First-principles data

| compound | symmetry | system | method | remark | result |
|---|---|---|---|---|---|
| monoclinic BaAg2TiSSe3 | #8 | - | DFT (PBEsol) | - | hole mass (harmonic mean over directions) 0.328 m_e |
| tetragonal Sr2Ca2Sb2S | #139 | strained +4.5% in shear between [001] and [110] | MS-PBEl | - | hole mass (harmonic mean over directions) 0.370 m_e; energy relative to the unstrained cell 4.037 meV/atom; shear stress 0.843 GPa |
| tetragonal ordered ZnGe0.5Si0.5N2 | #121 | - | TASK | - | hole mass (harmonic mean over directions) 1.170 m_e |
| monoclinic ordered In0.125Ga0.375Al0.5As | #5 | at a pressure of 3 GPa | DFT (PBEsol) | - | hole mass (harmonic mean over directions) 0.173 m_e |
| Li2Ba2AsBi | Amm2 | - | DFT (PBEsol) | - | hole mass (harmonic mean over directions) 0.189 m_e; energy relative to the P-6m2 order -0.402 meV/atom |
| rhombohedral CH6BF4N3 | #160 | at a pressure of 4 GPa | GAM | - | hole mass (harmonic mean over directions) 2.990 m_e |
| tetragonal rutile SnO2 | - | - | DFT (PBEsol) | - | hole mass (harmonic mean over directions) 1.390 m_e |
| C34H16 | P21/c | -2.25% biaxial strain in the (001) plane | rVV10 | - | hole mass (harmonic mean over directions) 2.413 m_e; energy relative to the unstrained cell 0.571 meV/atom; mean in-plane stress, positive in tension -0.474 GPa |
| trigonal Zn2In2S2Se3 | #164 | - | r²SCAN+D3(BJ) | - | hole mass (harmonic mean over directions) 0.982 m_e; shear modulus (Hill average) 18.36 GPa; Young's modulus (Hill average) 47.95 GPa; elastic constant C11 90.56 GPa; elastic constant C12 40.03 GPa |
| triclinic C8H5IN2O6 | #2 | - | v2-sregTM | doubtful | hole mass (harmonic mean over directions) 7.137 m_e |
| cubic Ba4Al6O12Te | #217 | keeping the Sr4Al6O12Te lattice | r2SCAN meta-GGA | doubtful | hole mass (harmonic mean over directions) 2.107 m_e |
| triclinic ordered BeSn0.5Si0.5P0.5As1.5 | #1 | - | DFT (PBEsol) | - | hole mass (harmonic mean over directions) 0.208 m_e |
| orthorhombic BaSrRhH5 | #44 | [100] axis strained by +2.4%, remaining dimensions unchanged | r2SCAN meta-GGA | - | hole mass (harmonic mean over directions) 1.701 m_e; energy relative to the unstrained cell 1.348 meV/atom; uniaxial stress, positive in tension 1.451 GPa |
| monoclinic IrTaO4 | #13 | - | DFT (PBEsol) | - | hole mass (harmonic mean over directions) 1.501 m_e; shear modulus (Hill average) 75.30 GPa; Young's modulus (Hill average) 204.8 GPa; Poisson's ratio (Hill average) 0.360; longitudinal speed of sound in a polycrystal 5.588 km/s |
| rhombohedral ordered Mg0.25Cd0.25Hg0.5S | #160 | - | mBJ | - | hole mass (harmonic mean over directions) 0.462 m_e |
| monoclinic Pd2PtHg2O8 | #12 | - | r2SCAN meta-GGA | - | hole mass (harmonic mean over directions) 2.988 m_e; median energy of the optical transitions 3.678 eV |
| monoclinic MgCd2Te3 | #5 | strained +4.5% in shear between [100] and [010] | DFT (PBEsol) | doubtful | hole mass (harmonic mean over directions) 0.374 m_e |
| orthorhombic ordered SrSe0.25Te0.75 | #65 | +1.2% strain applied along the [100] axis | DFT (PBEsol) | - | hole mass (harmonic mean over directions) 0.355 m_e; energy relative to the unstrained cell 0.699 meV/atom; uniaxial stress, positive in tension 0.580 GPa |
| rhombohedral Y2SeH4 | #166 | - | PBEsol+SOC | - | hole mass (harmonic mean over directions) 0.096 m_e |
| orthorhombic PbZn2O3 | #71 | at a pressure of 5 GPa | PBEsol+U | - | hole mass (harmonic mean over directions) 0.592 m_e |
| moganite (SiO2) | - | strained +1.5% in shear between [010] and [001] | DFT (PBEsol) | - | hole mass (harmonic mean over directions) 2.925 m_e; energy relative to the unstrained cell 0.091 meV/atom; shear stress 0.158 GPa |
| orthorhombic Pb2GeTe3 | #71 | - | SOGGA | doubtful: the gap is so narrow that the bands may be inverted | hole mass (harmonic mean over directions) 0.294 m_e |
| orthorhombic Li2Si3O7 | #57 | +0.8% strain applied along the [100] axis | DFT (PBEsol) | doubtful | hole mass (harmonic mean over directions) 4.359 m_e |
| rhombohedral ordered Cs2.5Li0.5Sb0.5As0.5 | #160 | - | DFT (PBEsol) | - | hole mass (harmonic mean over directions) 0.931 m_e |